Relaxed structures from a DFT study of the etch step *Mo + *OH + HCl(g) → *Mo-Cl + H2O(g) (HCl turning OH into H2O; once the site has reacted with 1 HCl) on Mo(110), with half a layer of O in threefold hollows (2×1)

They can include metastable forms and reference structures, such as a clean host or a free molecule. Learned potentials proposed many of the starting structures, and made any amorphous part.

A slab (Cl2Mo64O7), relaxed in r2SCAN+rVV10 with the first 32 atoms held:
73
Lattice="10.8912 0 0 -3.6304 10.2683 0 0 0 25" pbc="T T F"
Mo 0.908 1.284 6
Mo 3.63 1.284 6
Mo 6.353 1.284 6
Mo 9.076 1.284 6
Mo 0 3.851 6
Mo 2.723 3.851 6
Mo 5.446 3.851 6
Mo 8.168 3.851 6
Mo -0.908 6.418 6
Mo 1.815 6.418 6
Mo 4.538 6.418 6
Mo 7.261 6.418 6
Mo -1.815 8.985 6
Mo 0.908 8.985 6
Mo 3.63 8.985 6
Mo 6.353 8.985 6
Mo 0 0 8.223
Mo 2.723 0 8.223
Mo 5.446 0 8.223
Mo 8.168 0 8.223
Mo -0.908 2.567 8.223
Mo 1.815 2.567 8.223
Mo 4.538 2.567 8.223
Mo 7.261 2.567 8.223
Mo -1.815 5.134 8.223
Mo 0.908 5.134 8.223
Mo 3.63 5.134 8.223
Mo 6.353 5.134 8.223
Mo -2.723 7.701 8.223
Mo 0 7.701 8.223
Mo 2.723 7.701 8.223
Mo 5.446 7.701 8.223
Mo 3.61 1.288 10.417
Mo 9.044 1.311 10.426
Mo 2.706 3.853 10.447
Mo 8.136 3.872 10.432
Mo 1.812 6.426 10.434
Mo 7.249 6.435 10.41
Mo 0.91 8.986 10.441
Mo 0.899 1.289 10.482
Mo 6.347 1.293 10.483
Mo 5.437 3.843 10.452
Mo -0.014 3.852 10.472
Mo -0.906 6.431 10.477
Mo 4.532 6.425 10.488
Mo -1.809 8.998 10.479
Mo 3.626 9.002 10.471
Mo 6.343 8.997 10.451
Mo 5.335 0.055 12.622
Mo 10.796 0.132 12.622
Mo 4.439 2.602 12.629
Mo 9.882 2.658 12.624
Mo 3.584 5.121 12.567
Mo 8.984 5.217 12.594
Mo 5.451 7.707 12.607
Mo 8.182 0.012 12.683
Mo 1.834 2.507 12.694
Mo 7.252 2.585 12.696
Mo 0.937 5.103 12.714
Mo 6.401 5.18 12.694
Mo -0.003 7.676 12.676
Mo 2.66 7.705 12.688
Mo 8.065 7.767 12.66
Mo -0.882 10.213 12.695
O 1.324 0.891 13.824
O 6.745 0.949 13.794
O 0.406 3.429 13.818
O 5.742 3.592 13.803
O -0.523 6.024 13.791
O -1.378 8.613 13.836
O 4.106 8.662 13.793
Cl 2.544 5.971 14.648
Cl 6.6 6.819 14.672

A slab (Cl2Mo64O7), relaxed in r2SCAN+rVV10 with the first 32 atoms held:
73
Lattice="10.8912 0 0 -3.6304 10.2683 0 0 0 25" pbc="T T F"
Mo 0.908 1.284 6
Mo 3.63 1.284 6
Mo 6.353 1.284 6
Mo 9.076 1.284 6
Mo 0 3.851 6
Mo 2.723 3.851 6
Mo 5.446 3.851 6
Mo 8.168 3.851 6
Mo -0.908 6.418 6
Mo 1.815 6.418 6
Mo 4.538 6.418 6
Mo 7.261 6.418 6
Mo -1.815 8.985 6
Mo 0.908 8.985 6
Mo 3.63 8.985 6
Mo 6.353 8.985 6
Mo 0 0 8.223
Mo 2.723 0 8.223
Mo 5.446 0 8.223
Mo 8.168 0 8.223
Mo -0.908 2.567 8.223
Mo 1.815 2.567 8.223
Mo 4.538 2.567 8.223
Mo 7.261 2.567 8.223
Mo -1.815 5.134 8.223
Mo 0.908 5.134 8.223
Mo 3.63 5.134 8.223
Mo 6.353 5.134 8.223
Mo -2.723 7.701 8.223
Mo 0 7.701 8.223
Mo 2.723 7.701 8.223
Mo 5.446 7.701 8.223
Mo 3.613 1.292 10.43
Mo 9.06 1.303 10.415
Mo 2.714 3.862 10.444
Mo 8.145 3.873 10.423
Mo 1.795 6.435 10.435
Mo 7.237 6.426 10.418
Mo 6.343 9.004 10.418
Mo 0.905 1.292 10.478
Mo 6.348 1.299 10.474
Mo -0.003 3.859 10.477
Mo 5.441 3.86 10.488
Mo -0.917 6.413 10.459
Mo 4.531 6.427 10.492
Mo -1.816 8.987 10.48
Mo 0.907 8.992 10.463
Mo 3.615 8.995 10.491
Mo 10.777 0.106 12.619
Mo 4.444 2.59 12.635
Mo 9.884 2.645 12.619
Mo 3.49 5.267 12.617
Mo 8.962 5.25 12.613
Mo 5.464 7.67 12.647
Mo 8.058 7.764 12.621
Mo 5.283 0.094 12.677
Mo 1.832 2.533 12.706
Mo 7.29 2.531 12.673
Mo 0.926 5.101 12.695
Mo 6.383 5.087 12.724
Mo -0.017 7.696 12.698
Mo 2.688 7.699 12.709
Mo -0.936 10.254 12.68
Mo 4.567 10.25 12.66
O 1.287 0.926 13.82
O 6.82 0.934 13.794
O 5.844 3.416 13.794
O 0.385 3.475 13.806
O -0.502 6.007 13.813
O -1.481 8.629 13.798
O 4.158 8.663 13.791
Cl 5.033 6.005 14.584
Cl 1.426 8.591 14.638
